{"formula": "RuTi", "sg": "Pm-3m", "case": "dissolved Cd, rich limits set by the pure elements or spontaneous vacancies, ignoring other compounds", "xc": "PBEsol on r2SCAN geometries", "remark": "the same calculation in r2SCAN missed its lab check; this route is in doubt", "activation energy for Ru-vacancy-mediated diffusion at equilibrium under Ru-rich conditions, referenced to the most stable site [eV]": 8.63, "Q (V_Ru mechanism, equilibrium, Ti-rich, from the most stable site) [eV]": 5.11}
{"formula": "RuSi", "sg": "Pm-3m", "case": "solute Ir atoms, Δμi ≤ 0 and vacancy E_f ≥ 0 as the only bounds on the rich limits, no limits from other compounds", "xc": "RPBE on r2SCAN geometries", "remark": "the same calculation in r2SCAN missed its lab check; this route is in doubt", "activation energy for Ru-vacancy-mediated diffusion at equilibrium under Ru-rich conditions, referenced to the most stable site [eV]": 4.63, "Q (V_Si mechanism, equilibrium, Ru-rich, from the most stable site) [eV]": 4.12, "Q (V_Ru mechanism, equilibrium, Si-rich, from the most stable site) [eV]": 4.16, "activation energy for Si-vacancy-mediated diffusion at equilibrium under Si-rich conditions, referenced to the most stable site [eV]": 5.53}
{"formula": "Ru2Al3", "sg": "I4/mmm", "case": "dissolved Zr, rich limits set by the pure elements or spontaneous vacancies, ignoring other compounds", "xc": "RPBE on r2SCAN geometries", "remark": "the same calculation in r2SCAN missed its lab check; this route is in doubt", "activation energy for Ru-vacancy-mediated diffusion at equilibrium under Ru-rich conditions, referenced to the most stable site [eV]": 7.55, "Q (V_Al mechanism, equilibrium, Ru-rich, from the most stable site) [eV]": 3.02, "Q (V_Ru mechanism, equilibrium, Al-rich, from the most stable site) [eV]": 3.21, "activation energy for Al-vacancy-mediated diffusion at equilibrium under Al-rich conditions, referenced to the most stable site [eV]": 4.29}